Simulation summary

Crystal	Space group	Case	Method	Result
CdPb3Se3Te	R3m	-	r2SCAN	frequency of the lowest Γ-point optical mode (negative values denote imaginary frequencies) 33.69 1/cm
Pb2Cd2SeSTe2	Pm	-	PET-MAD-S 1.6 (machine-learned potential)	frequency of the lowest Γ-point optical mode (negative values denote imaginary frequencies) 34.75 1/cm
HfMoGe	Pnma	+1% biaxial strain in the (010) plane	PBEsol	frequency of the lowest Γ-point optical mode (negative values denote imaginary frequencies) 80.10 1/cm
CdK2SiTe4	I-42m	-	PBEsol	frequency of the lowest Γ-point optical mode (negative values denote imaginary frequencies) 40.00 1/cm
OSn2Ti6	P-3m1	-	PBEsol	frequency of the lowest Γ-point optical mode (negative values denote imaginary frequencies) 99.08 1/cm
MgSSeZn	P1	(001) in-plane biaxial strain of -1.2%	r2SCAN	frequency of the lowest Γ-point optical mode (negative values denote imaginary frequencies) 58.57 1/cm; ε_∞ (isotropic average) 5.175; mean long-wavelength refractive index 2.275
ordered Cs1.5K0.5S	P-4m2	-	r2SCAN	frequency of the lowest Γ-point optical mode (negative values denote imaginary frequencies) 37.92 1/cm; lattice thermal conductivity at 300 K, averaged over x, y and z 0.610 W/(m K); in-plane (⊥ c) lattice thermal conductivity at 300 K 0.631 W/(m K); κ_L along the c axis at 300 K 0.567 W/(m K); average lattice thermal conductivity of the isotopically pure crystal at 300 K 0.610 W/(m K)
C3NbSiTa	P3m1	-	PET-OMat-S (machine-learned potential)	frequency of the lowest Γ-point optical mode (negative values denote imaginary frequencies) 64.06 1/cm
Pt5Re	Cmmm	-	r2SCAN	frequency of the lowest Γ-point optical mode (negative values denote imaginary frequencies) 92.12 1/cm
D022 VPt3	I4/mmm	+2% biaxial strain in the (100) plane	HSE06	frequency of the lowest Γ-point optical mode (negative values denote imaginary frequencies) 68.61 1/cm
3R-InSe	-	[1-100] axis strained uniaxially by -3%	LDA	frequency of the lowest Γ-point optical mode (negative values denote imaginary frequencies) 39.49 1/cm
ordered Ge0.9Si0.1	R3m	-	PBEsol	frequency of the lowest Γ-point optical mode (negative values denote imaginary frequencies) 45.31 1/cm